## Y2Zn2Si3 (space group Cmcm)
r²SCAN results
avg. Bader charge (Y): 1.59 e
avg. Bader charge (Zn): -0.15 e
avg. Bader charge (Si): -0.96 e

## BiV2O6 (space group P-1)
r2SCAN+U results
6s orbital population per Bi atom (occupied states): 1.8
centroid of the occupied Bi 6s PDOS (E_VBM = 0): -9.06 eV
6p orbital population per Bi atom (occupied states): 1.1
centroid of the occupied Bi 6p PDOS (E_VBM = 0): -5.36 eV
3d orbital population per V atom (occupied states): 2.9
centroid of the occupied V 3d PDOS (E_VBM = 0): -4.53 eV